r²SCAN run on the fcc Cu(111) / B20 RhSi(001) junction, listed from the bottom up, matched at 15:4 surface cells, strained by up to 2.4%, each crystal's close-packed rows turned from the last one's by 6° (remark: an idealized interface) finished: lower copper net Bader charge per unit area = 0.4 e/nm², net areal Bader charge of the upper RhSi layer = -0.4 e/nm²